DFT results

1. hydroxylated monoclinic ZrO2(-111), with 4.5 bridging OH per nm², surface O atom (bonded to 3 Zr, and to Hf of the adsorbate; 1.0 Å below the adsorbate-free surface's top heavy atom; one of 2 alike) beside the adsorbed product of the step O-H* + O-Hf(NEtMe)3* → (O)2Hf(NEtMe)2* + HNEtMe (earlier: Hf(NEtMe)4 binds at O-H and loses NEtMe as HNEtMe), coverage 0.75 per nm²: PBEsol ΔSCF on r2SCAN+rVV10 geometries (remark: its lab check passed, but had no case like this; the product may have lower forms) core-level O 1s binding energy (from the vacuum level of the adsorbate-free surface, calibrated to one measured line) 534.45 eV, core-level O 1s binding-energy shift (relative to the substrate's own line) -0.37 eV
2. monoclinic HfO2(-111) hydroxylated to 2.3 bridged and 2.3 terminal OH groups/nm², surface O atom (bonded to 2 Hf; accepting an H bond from N; 0.7 Å below the adsorbate-free surface's top heavy atom) beside reacted Ta(NtBu)(NEt2)3 (turned into C16H40N4Ta (with H from the slab, on O)), coverage 0.57 per nm²: PBEsol ΔSCF on r2SCAN+rVV10 geometries (remark: its lab check passed, but had no case like this; other products may be lower) core-level O 1s binding energy (from the vacuum level of the adsorbate-free surface, calibrated to one measured line) 534.27 eV, core-level O 1s binding-energy shift (relative to the substrate's own line) -1.07 eV
3. α-cristobalite SiO2(101) surface with 4.9 single silanol groups per nm², surface O atom (bonded to Si, and to Sb of the adsorbate; 0.4 Å below the adsorbate-free surface's top heavy atom) beside the adsorbed product of the step O-SbCl2* + H2O → O-SbCl(OH)* + HCl (earlier: SbCl3 binds at O-H and loses Cl as HCl), coverage 0.61 per nm²: HSE06 ΔSCF on r2SCAN+rVV10 geometries (remark: its lab check passed, but had no case like this; the product may have lower forms; less sure, as electrons probably drifted into a level that the hole pulls down) core-level O 1s binding energy (from the vacuum level of the adsorbate-free surface, calibrated to one measured line) 537.16 eV, core-level O 1s binding-energy shift (relative to the substrate's own line) -0.79 eV
4. Al2O3(0001) (α phase, hydroxylated, terminal OH: 5.1 nm⁻², bridging OH: 5.1 nm⁻²), surface O atom (bonded to 2 H and Al; donating an H bond to O; 0.3 Å below the adsorbate-free surface's top heavy atom) beside intact adsorbed MeOH, coverage 0.73 per nm²: r2SCAN ΔSCF on r2SCAN+rVV10 geometries (remark: a bond of the surface opens) core-level O 1s binding energy (from the vacuum level of the adsorbate-free surface, calibrated to one measured line) 539.77 eV, core-level O 1s binding-energy shift (relative to the substrate's own line) 3.25 eV, initial-state part of the O 1s shift (relative to the substrate's own line) 2.12 eV, final-state (screening) part of the O 1s shift (relative to the substrate's own line) 1.13 eV
5. Mo(110) with half a monolayer of O adsorbed at three-fold hollows in a (2×1) pattern, surface O atom (bonded to 3 Mo, and to Si of the adsorbate; 0.2 Å above the adsorbate-free surface's top heavy atom) beside the adsorbed product of the step SiH3(NiPr2) → SiH3* + NiPr2*, coverage 0.89 per nm²: PBEsol ΔSCF on r2SCAN+rVV10 geometries (remark: its lab check passed, but had no case like this; the product may have lower forms) core-level O 1s binding energy (from the Fermi level, calibrated to one measured line) 531.88 eV
6. pristine anatase TiO2(101), O atom (bonded to C) of intact adsorbed CoCp(CO)2, coverage 0.86 per nm²: HSE06 ΔSCF on r2SCAN+rVV10 geometries (remark: its lab check passed, but had no case like this) core-level O 1s binding energy (from the vacuum level of the adsorbate-free surface, calibrated to one measured line) 538.98 eV, core-level O 1s binding-energy shift (relative to the substrate's own line) 3.34 eV
7. hydroxylated w-ZnO(0001) with a bridging OH coverage of 5.6 nm⁻², surface O atom (bonded to H and 2 Zn; accepting an H bond from O; 0.2 Å above the adsorbate-free surface's top heavy atom) beside the adsorbed product of the step O-H* + InMe2(dmp) → O-InMe(dmp)* + CH4 (dmp = 3-dimethylaminopropyl), coverage 0.92 per nm²: PBEsol ΔSCF on r2SCAN+rVV10 geometries (remark: its lab check passed, but had no case like this; the slab has an unscreened polarization field; the slab's own field lowers the top's lines by roughly 0.2 eV against the substrate's; the product may have lower forms) core-level O 1s binding energy (from the vacuum level of the adsorbate-free surface, calibrated to one measured line) 534.52 eV, core-level O 1s binding-energy shift (relative to the substrate's own line) 0.99 eV
8. bare β-Si3N4 (0001) surface, O atom (bonded to C; O-C 1.14 Å; one of 3 alike) of intact adsorbed Mo(CO)6, coverage 0.67 per nm²: PBEsol ΔSCF on r2SCAN+rVV10 geometries (remark: its lab check passed, but had no case like this; the surface is metastable, as it has a lower form; at best metastable, as a reacted form is lower) core-level O 1s binding energy (from the vacuum level of the adsorbate-free surface, calibrated to one measured line) 538.83 eV